DFT results

GGA-PBEsol predicts that ordered K0.6Na0.4Cl (Immm, orthorhombic) (uniaxially strained by -0.5% along [010]) has a strain energy of 0.239 meV/atom and a uniaxial stress (tension positive) of -0.236 GPa. PET-OMat-S (machine-learned potential) predicts that NiTiZr2Si4 (Pm, monoclinic) (uniaxially strained by -1% along [010]) has a strain energy of 0.675 meV/atom and a uniaxial stress (tension positive) of -1.448 GPa. EAM (force field) gives WMo6 (R-3) (-1% biaxial strain in the (0001) plane) a strain energy of 4.481 meV/atom and a mean in-plane normal stress in the tension-positive convention of -4.598 GPa. r²SCAN gives Ga2InAlO6 (P-3m1, trigonal) ((10-10) plane strained biaxially by +0.75%) (remark: doubtful: it includes the strain energy of another functional's geometry) a strain energy of 3.168 meV/atom. r²SCAN gives MgZn3O4 (Cm) (+5.4% shear strain between [010] and [100]) a strain energy of 4.594 meV/atom and a shear stress component of 2.321 GPa. PET-OMat-S (machine-learned potential) predicts that ZnMg2O3 (P-3m1, trigonal) ((0001) plane strained biaxially by -2%) has a strain energy of 8.935 meV/atom and a mean in-plane normal stress in the tension-positive convention of -7.544 GPa. EAM (force field) predicts that Cu3Ni4Co3 (P3m1, trigonal) ((0001) plane strained biaxially by -1%) has a strain energy of 2.546 meV/atom and a mean in-plane normal stress in the tension-positive convention of -3.707 GPa. GGA-PBE gives 6H-ZnS (P63mc) (-4.5% uniaxial strain along [0001], other dimensions held) a strain energy of 17.67 meV/atom and a uniaxial stress (tension positive) of -6.363 GPa. PET-OMat-S (machine-learned potential) gives wurtzite MgTe (P63mc, hexagonal) ((0001) plane strained biaxially by -1%) a strain energy of 1.352 meV/atom and a mean in-plane normal stress in the tension-positive convention of -0.632 GPa. GFN1-xTB (tight binding) predicts that WSe3 (P-421m, tetragonal) (+1.6% (001) biaxial strain, out-of-plane dimension fixed) (remark: doubtful: it relaxed to a cell whose proportions differ from the given one's by over 8%) has a strain energy of 1.212 meV/atom and a mean in-plane normal stress in the tension-positive convention of 0.354 GPa. MACE-MPA-0 (machine-learned potential) gives Ti2GeSi3 (C222) (+2.4% uniaxial strain along [001]) a strain energy of 6.281 meV/atom and a uniaxial stress (tension positive) of 5.740 GPa. DFT-LDA gives ScInN2 (C2/m) (-0.5% biaxial strain in the (001) plane) a strain energy of 0.723 meV/atom and a mean in-plane normal stress in the tension-positive convention of -2.004 GPa. GGA-PBEsol gives ilmenite-type MgSnO3 (R-3) (+1.5% uniaxial strain along [0001], other dimensions held) a strain energy of 1.554 meV/atom and a uniaxial stress (tension positive) of 3.360 GPa. MACE-MPA-0 (machine-learned potential) gives HfTi3O8 (P2) (-1% uniaxial strain along [001]) a strain energy of 0.812 meV/atom and a uniaxial stress (tension positive) of -2.360 GPa. WC gives ScInNP (P3m1, trigonal) ((0001) plane strained biaxially by +2.25%) a strain energy of 10.16 meV/atom and a mean in-plane normal stress in the tension-positive convention of 3.719 GPa. GGA-PBEsol predicts that Hf2ZrNbO8 (Amm2) (+1.5% shear strain between [001] and [010]) has a strain energy of 0.228 meV/atom and a shear stress component of 0.389 GPa.